Calculated properties

[DFT-r2SCAN] YScAl₂C₂O₂ [R3̄m, no. 166]: volume = 12.4 Å³/atom
[DFT-r2SCAN] Th2RhAu [P-6m2]: volume = 26.6 Å³/atom